Simulation summary

Task: estimate the DFT-PBEsol result for Pb₂Zn₃S₂Se₃ in Imm2 (remark: without LO-TO splitting).
Answer: ω_max(Γ) 288 cm⁻¹

Q: What does r2SCAN+D3(BJ) give for HfTe in P4/nmm (+3.6% biaxial strain in the (001) plane)?
A: The lattice parameter along the a axis is 3.836 Å, the c-axis lattice parameter is 6.882 Å, the volumetric mass density is 10.04 g/cm^3, the ⟨d_NN⟩ is 2.973 Å, the smallest first-neighbour distance of hafnium is 2.973 Å and the maximum first-shell Hf–neighbour separation r_max is 3.238 Å.

Task: estimate the PBEsol+DMFT result for TaTiNb₄Ge₄ in P4/m (+0.75% biaxial strain in the (110) plane).
Answer: largest persistent d-electron local moment in the paramagnet 0.164 Bohr magnetons, max. d-shell μ_inst 1.723 Bohr magnetons and quasiparticle mass enhancement factor m*/m_b 1.106

Task: estimate the RPA@r2SCAN result for LiNi₂Al in P4/mmm.
Answer: ΔE_f -0.30 eV/atom

Q: What does OFR2 give for TaMo₂Si₂C₅ in P3m1?
A: The DOS within ~0.2 eV of E_F is 0.469 states/eV per atom.

Task: estimate the PET-MAD-S 1.6 (machine-learned potential) result for Sn₆N₆TeS₂ in P3̄1m.
Answer: ΔE_f 0.21 eV/atom

Task: estimate the DFT-PBEsol result for VNi3 in R-3m (remark: doubtful: the average over energy may be far from the value at the Fermi level itself, and can even change the other way).
Answer: DOS within ~0.4 eV of E_F 1.111 states/eV per atom

Task: estimate the PBEsol+DMFT result for LaRh₂O₆ in P3̄1m.
Answer: largest persistent d-electron local moment in the paramagnet 0.573 Bohr magnetons, max. d-shell μ_inst 1.496 Bohr magnetons and quasiparticle mass enhancement factor m*/m_b 1.490

Q: What does vdW-DF-cx give for W₃Si₄C₇ in R3m (at 7.5 GPa)?
A: The DOS within ~0.4 eV of E_F is 0.327 states/eV per atom.

Task: estimate the MACE-MPA-0 (machine-learned potential) result for ZrCrIr₆ in P4/mmm.
Answer: bulk modulus K 295 GPa

Task: estimate the HSEsol result for CH₃Cl in P2₁/c.
Answer: theoretical bandgap 6.76 eV

Q: What does DD-r2SCANH give for kyanite (Al2SiO5) in P-1 (+1% biaxial strain in the (001) plane) (remark: doubtful: a label or description may not fit the structure that was computed)?
A: The theoretical bandgap is 9.58 eV.
Experimentally, unstrained Al2SiO5 (kyanite, P-1) has a band gap of 9.4 eV (300 K, normal-incidence specular reflectance).

Task: estimate the WC result for CrB-type scandium monosilicide in Cmcm (+3% biaxial strain in the (100) plane, other dimensions held).
Answer: theoretical bandgap 0.00 eV
Measurements on unstrained ScSi (Cmcm) find a band gap of 0 eV (metallic, no gap).

Q: What does MACE-MPA-0 (machine-learned potential) give for Ta₃W₃Ru₂ in Immm?
A: The bulk modulus K is 281 GPa.

Q: What does DFT-r2SCAN give for Sr₂W₃O₈ in C2/m (-3.6% biaxial strain in the (010) plane)?
A: The maximum first-shell W–neighbour separation r_max is 2.135 Å and the strain along the (010) plane normal is 3.085 %.

Task: estimate the DFT-r2SCAN result for Ti₄Mn₂Ir₄NiPtAl₄ in I4̄2m.
Answer: cell volume per atom 13.6 Å3/atom